Calculated properties

Task: estimate the r²SCAN result for the (110) surface plane of rutile HfO2 (6.9 Å thick film).
Answer: IP 7.79 eV

Task: estimate the LDA result for the (11-20) surface plane of wurtzite BN (7.7 Å thick film).
Answer: IP 6.85 eV

Q: What does r²SCAN give for the (11-20) surface plane of ordered HgS0.2Se0.8 [R3m] (6.5 Å thick film)?
A: The IP is 5.51 eV.

Q: What does PBEsol give for the (11-20) surface plane of ordered Mg0.5Zn0.5Se [R3m] (10.2 Å thick film)?
A: The IP is 5.89 eV.

Task: estimate the PW91 result for the (0001) surface plane of beta-Si3N4 (5.8 Å thick film).
Answer: IP 6.23 eV

Task: estimate the HSE06@PBE result for the (010) surface plane of ordered LiTa0.5Nb0.5O3 [Amm2] (13.1 Å thick film).
Answer: IP 8.88 eV

Task: estimate the PBE result for a 2D form of CdI2-type GeI2 [P-3m1] (number of layers: 1).
Answer: IP 5.86 eV

Q: What does HSE06@PBE give for the (110) surface plane of BPC2 [P2221] (11.4 Å thick film)?
A: The IP is 5.20 eV.

Task: estimate the LDA result for the (10-10) surface plane of SnPb2SeTe2 [P-3m1] (15.4 Å thick film).
Answer: IP 4.61 eV

Q: What does PBEsol give for the (11-20) surface plane of ordered Mg0.5Cd0.5S0.5Se0.5 [P3m1] (8.3 Å thick film)?
A: The IP is 6.27 eV.

Task: estimate the r²SCAN result for the (010) surface plane of In3P2Sb [Imm2] (6.4 Å thick film).
Answer: IP 4.73 eV

Task: estimate the HSE06@PBE result for the (11-20) surface of Li2HCl [R-3m] (11.6 Å film).
Answer: IP 6.14 eV

Task: estimate the HSE06@PBE result for a sheet of PbI2 [Cmce] (4 layers).
Answer: IP 6.55 eV

Task: estimate the LDA result for the (11-20) surface plane of ordered MgS0.5Te0.5 [P3m1] (6.4 Å thick film).
Answer: IP 5.74 eV

Q: What does PBEsol give for the (001) surface plane of rock-salt CaO (9.6 Å thick film)?
A: The IP is 4.09 eV.

Task: estimate the PBE result for the (11-20) surface of Sr2PH [P3m1] (8.8 Å film).
Answer: IP 3.26 eV